DFT results

1. LaMgAl4 [P6/mmm, no. 191]: DFT-r2SCAN σ_abs/V for a small spherical nanoparticle in water at λ = 400–700 nm 12 μm²/μm³, σ_abs/V for a small spherical nanoparticle in water at λ = 700–1350 nm 3.5 μm²/μm³
2. La2Ni2Rh [Immm]: DFT-r2SCAN cell volume per atom 20 Å³ per atom
3. Lu3TaO7 [C222_1, no. 20]: DFT-r2SCAN stiffness matrix element C44 104 GPa, stiffness matrix element C55 105 GPa, stiffness matrix element C66 76.6 GPa
4. C12H12NaO12Tb [C222_1, no. 20]: r2SCAN+rVV10 electron effective mass m* 3.50 m₀
5. Sr2YPt9 [R-3m, no. 166]: DFT-r2SCAN 450 nm reflectance 55 %, 550 nm reflectance 59 %, 633 nm reflectance 62 %, 650 nm reflectance 63 %
6. Ag2Zn [I4/mmm, no. 139]: DFT-r2SCAN interband ε2 at 0.5 eV 26, interband ε2 at 0.75 eV 21, interband ε2 at 1 eV 9.8, interband ε2 at 1.25 eV 7.8, interband ε2 at 1.5 eV 3.2, interband ε2 at 2 eV 1.6
7. BaLa2Se3 [P-3m1, no. 164]: r2SCAN+rVV10 modulus of elasticity in shear 32.4 GPa, Young's modulus 82.8 GPa, Poisson's ratio ν 0.28, mass per unit volume 5.96 g/cc, inverse volume compressibility 62.1 GPa, elastic anisotropy (universal index) 2.3
8. MgFe2B4 [Immm, no. 71]: DFT-r2SCAN real part of the dielectric function at 633 nm 0.39, imaginary part of the dielectric function at 633 nm 23
9. MgMo2O5 [Cmcm, no. 63]: r2SCAN+U hole eff. mass (c direction) 2.1 m₀, a-axis hole effective mass 14 m₀, mh* (∥ b) 14 m₀
10. KTmCl4 [C2/c, no. 15]: r2SCAN+rVV10 number of electrons in occupied 3p states per K atom 6.0, potassium 3p band centre (filled states only, valence band top at zero) -11.03 eV, number of electrons in occupied 5d states per Tm atom 1.7, number of electrons in occupied 3p states per Cl atom 5.5, chlorine 3p band centre (filled states only, valence band top at zero) -1.13 eV
11. LaRhIn [C2/m, no. 12]: DFT-r2SCAN main component Vzz of the EFG tensor at In 10.3 ×10²¹ V/m², asymmetry parameter η of the In EFG tensor 0.89, unsigned quadrupole coupling constant (QCC) of In 192 MHz, highest pure quadrupole resonance frequency of indium 29.9 MHz
12. LaHTe [P-6m2, no. 187]: DFT-HSE06 calculated smallest direct gap 2.89 eV, calculated energy gap including spin-orbit interaction 2.33 eV, calculated minimum direct band gap with spin-orbit coupling 2.68 eV